Simulation summary

Compound; Space group; Case; Functional; Remark; Result
TaSi2; P6222; B trapped at a vacancy of Si, B next to 7 Si and 5 Ta, including the vacancy's formation, B taken from α-rhombohedral B, removed Si referred to the pure element; r2SCAN; not checked against measurements; solution energy (without zero-point energy) 1.41 eV
bare InP(110) following bromine adsorption, 5.4 × 10¹⁴ cm⁻² Br added; -; removal of one surface atom as InBr3(g), surface area of 1.47 nm² per cell; r²SCAN+rVV10; "not checked against measurements; a rebuilt layer, which a real surface needn't reach; an upper bound"; removal energy (at the easiest site found, with any ligands taken from the surface) 3.22 eV
4H-SiC; -; complex of a F-for-C substitution and an As-for-Si substitution, 4H polytype, charge 0, on the Si site with 4 C at 1.89 to 1.90 Å and the C site with 4 Si at 1.89 Å, atom: C with 3 Si at 1.86 to 1.90 Å and 1 As at 2.00 Å, 2.0 Å from the defect; HSE06 ΔSCF on r²SCAN geometries; such values missed their lab check; "core-level C 1s binding-energy shift (relative to the same site in the perfect crystal) 0.23 eV; core-level C 1s binding-energy shift (relative to the mean over C's sites in the perfect crystal) 0.26 eV"
Ti_ad on free-standing puckered single-layer SnSe; -; -; dielectric-dependent range-separated hybrid r²SCAN; "the same atoms are lower as another defect; such values missed their lab check"; "transition level above valence band (+1/0) 1.18 eV; transition level below conduction band (+1/0) 1.01 eV; transition level relative to the vacuum level (+1/0) -3.90 eV; transition level above valence band (0/-1) 1.43 eV; transition level below conduction band (0/-1) 0.76 eV; transition level relative to the vacuum level (0/-1) -3.65 eV"
Sn-substituted GaP (F-43m, 3.12% Sn occupancy on the Ga site, 7.7×10²⁰ cm⁻³); -; periodic dopants in the neutral charge state, lattice vectors of the r2SCAN-relaxed undoped host, spin-orbit effects omitted; r2SCAN; not checked against measurements; "band velocity relative to the undoped band's (corrected for the array's band folding, at the Fermi surface) 0.96; spectral weight kept by the unfolded band (at the Fermi surface) 87 %; share of the band on Sn (at the Fermi surface) 8.3 %; share of the band on the replaced atom before doping (at the Fermi surface) 1.9 %"
amorphous Zr2Al2O7; -; one Kr atom; r²SCAN+rVV10; "not checked against measurements; a learned potential made the glass"; "solution energy at the lowest site (from the free gas, negative if bound, median over 5 cells) 1.93 eV; solution energy at the lowest site with zero-point energy (from the free gas, negative if bound, median over 5 cells) 1.96 eV"
V_O defect in the interface region of a-La2O3 on a-SiO2; -; 2.9 Å deep in the a-La2O3 layer measured from interface 2, bonded to 4 La; HSE06; one site in one model; "net spin moment (charge state 0) 0.00 μB; shortest distance across the vacancy, La-La (charge state 0) 3.88 Å"
rearranged, fluorinated (-111) surface of monoclinic ZrO2 with fluorine on it, after adsorbing 6.0 molecules of HF per square nanometer; -; reaction HF(g) → HF(surface, split or whole), surface area of 1.33 nm² per cell; RPBE//r²SCAN+rVV10; "not checked against measurements; a rebuilt layer, which a real surface needn't reach"; mean reaction energy (from 4.5 per nm² up to this coverage) -0.58 eV